{"compound": "CH2OH adsorbed on Ir(211) precovered with 1.8 CH2CHCH2 per nm²", "system": "1.09 nm² cell", "method": "optB88-vdW//rev-vdW-DF2", "remark": "the same calculation in rev-vdW-DF2 missed its lab check on clean surfaces", "formation energy (against CH4(g), H2O(g) and H2(g)) [eV]": 0.39}